First-principles data

Tl₂Cs₂BrCl₅ (space group I4mm, tetragonal) | PBEsol | electron band mass 0.26 m_e
AlHf₆BSb (space group P6̄, hexagonal) | PET-OMat-S (machine-learned potential) | volume per atom 19.5 Å³ per atom
Mo3ReS8 (space group Pmm2), +0.5% uniaxial strain along [001] | rev-vdW-DF2 | average DOS within approximately ±0.4 eV of the Fermi level 0.237 states/eV per atom
Ti₄N₄Cl₃Br, 2D sheet | HSE06 | calculated energy gap 1.53 eV
Bi2O3 (space group Fd-3m), +1% biaxial strain in the (111) plane | rev-vdW-DF2 | strain energy 0.514 meV/atom | mean biaxial stress (tension positive) 0.685 GPa
TaVO₄ (space group Cmmm, orthorhombic), +2.4% uniaxial strain along [001], other dimensions held | PBE | mean nearest-neighbor separation 2.014 Å | d_min(V–first shell) 2.032 Å | distance from vanadium to the furthest atom in its first coordination sphere 2.072 Å
Ru₃Ge (space group Pm3̄m, cubic) | LDA (remark: without LO-TO splitting) | highest optical phonon frequency at Γ 218 cm⁻¹
Ga₂CS (space group P3m1, trigonal), +1% biaxial strain in the (0001) plane | PBE | lowest zone-center optical phonon frequency (negative if imaginary) 98.87 cm⁻¹
KAuO₂ (potassium aurate(III)) (space group P3̄m1, trigonal) | PBEsol | mass density 7.291 g/cc | mean nearest-neighbor separation 2.362 Å | a-axis length 3.434 Å | c-axis lattice parameter 5.979 Å | mean distance d_avg of the 8 nearest atoms from the K site 2.871 Å [experiment: KAuO2 (Pmmm): density 7.06 g/cm³ (X-ray powder diffraction)]
Zn2SeTe (space group P3m1) | PET-OMat-S (machine-learned potential) | bulk modulus K 47 GPa
Ru₂Y₂GeSi (space group Pmn2₁, orthorhombic) | PBE | a-axis length 4.364 Å | b 7.035 Å | c-axis lattice parameter 7.214 Å | mass density 7.207 g/cc | mean nearest-neighbor separation 2.640 Å | d_min(Ge–first shell) 2.539 Å
PtK₂SeS (space group Pmmm, orthorhombic), -0.8% biaxial strain in the (001) plane | PBE0@PBE | calculated energy gap 2.78 eV
NiVHf₂Si₄ (space group Pm, monoclinic) | r²SCAN | heat of formation -0.43 eV/atom
LiNaSe (space group F4̄3m, cubic), -2.25% biaxial strain in the (001) plane | GLLB-SC | electron band mass 0.31 m_e
Ti₃HfO₈ (space group C2/m, monoclinic), +2% biaxial strain in the (100) plane | GFN1-xTB (tight binding) | strain energy 5.807 meV/atom | mean biaxial stress (tension positive) 4.778 GPa
Pt₃Se₄Te₂ (space group P3̄m1, trigonal), +1.5% biaxial strain in the (0001) plane | PBE+D3(BJ) | strain energy 5.135 meV/atom | mean biaxial stress (tension positive) 2.566 GPa
AlInCu₂O₄ (space group P3̄m1, trigonal) | PBE | lowest zone-center optical phonon frequency (negative if imaginary) 51.77 cm⁻¹
Ge2Ga2Te5 (space group P-3m1), +2% biaxial strain in the (0001) plane | rev-vdW-DF2 | a-axis length 4.204 Å | c-axis lattice parameter 16.18 Å | mass density 6.188 g/cc | mean nearest-neighbor separation 2.865 Å | d_min(Ga–first shell) 2.775 Å | distance from gallium to the furthest atom in its first coordination sphere 3.108 Å
AlIn₂ScO₆ (space group R3, rhombohedral) | r²SCAN | volume per atom 11.3 Å³ per atom
SnGe (space group P6₃mc, hexagonal) | PBE | volume per atom 30.0 Å³ per atom
TiSiC₂ (space group P6₃mc, hexagonal) | PET-OMat-S (machine-learned potential) | lowest zone-center optical phonon frequency (negative if imaginary) 101.4 cm⁻¹
GaW₄Se₈ (space group F4̄3m, cubic) | PBE | calculated energy gap 0.00 eV
In₃P₂As (space group P3m1, trigonal) | GFN1-xTB (tight binding) | volume per atom 27.0 Å³ per atom
rock-salt HfC (space group Fm-3m) | PBEsol | volume per atom 12.3 Å³ per atom